First-principles data

monoclinic HfO$_2$, phosphorus substituting for oxygen, on the O site with 3 Hf neighbours at a mean 2.08 Å, net spin 0 μB at charge +5 and 1 μB at charge +4, in a metastable form at charge +4
functional: HISS + one-dimensional multiphonon theory with HSE06 coupling
remark: it has rearranged away from the named sites; one charge is never the lowest (negative U); an unsure charge correction; other routes probably dominate; such values missed their lab check badly, and real capture can be far faster
direct multiphonon-emission cross section for conduction-band electron capture at 300 K, q = +5: 2.4e-18 cm²

GaN, rhenium substituting for gallium, net spin 1 μB at charge +3 and 2 μB at charge +2
functional: HISS + one-dimensional multiphonon theory with HSE06 coupling
remark: other routes probably dominate; the repulsion is overstated; such values missed their lab check badly, and real capture can be far faster
hole capture cross-section σ$_p$ at 300 K via direct multiphonon emission, defect charge q = +2 before capture: 2.2e-22 cm²

beta-N$_4$Si$_3$, nitrogen-site vacancy neighboring a silicon-site vacancy, on the N site with 3 Si neighbours at a mean 1.73 Å, net spin 3 μB at charge +2 and 2 μB at charge +1
functional: HSE06 + one-dimensional multiphonon theory
remark: the same atoms are lower as another defect; the spin is unsure; a real capture probably passes through an excited state; such values missed their lab check badly, and real capture can be far faster
hole capture cross-section σ$_p$ at 300 K via direct multiphonon emission, defect charge q = +1 before capture: 3.9e-19 cm²
hole capture cross-section σ$_p$ at 150 K via direct multiphonon emission, defect charge q = +1 before capture: 2.7e-20 cm²
hole capture cross-section σ$_p$ at 450 K via direct multiphonon emission, defect charge q = +1 before capture: 1.4e-18 cm²
hole capture coefficient C$_p$ at 300 K by direct multiphonon capture, initial charge state +1: 4.5e-12 cm³/s
thermal activation energy of σ$_p$ near 300 K, hole capture by the defect in charge state +1: 0.09 eV

4H-CSi (space group P6$_3$mc), iridium interstitial defect, net spin 0 μB at charge +3 and 1 μB at charge +2
functional: r2SCAN + one-dimensional multiphonon theory with HSE06 coupling
remark: one charge is never the lowest (negative U); the carrier changes its orbital on the way; from an extrapolated curve; other routes probably dominate; depends on where the coupling is taken; such values missed their lab check badly, and real capture can be far faster
direct multiphonon-emission cross section for conduction-band electron capture at 300 K, q = +3: 2.5e-20 cm²